Crystal & Symmetry & System & Functional & Remark & Photon energy at which the absorption coefficient reaches 1 μm⁻¹ [eV] \\
\hline
Ga4V2O9 & C2/m & gap: own, wavelength: 589, thickness: 30 & r²SCAN+U with independent particles and r²SCAN+U's gap, where absorption reaches 1 per μm & - & 1.80 \\
rhodochrosite (MnCO3) & R-3c & - & r²SCAN with independent particles and HSE06's gap, where absorption reaches 1 per μm & by direct transitions alone, 0.17 eV above the indirect gap & 5.54 \\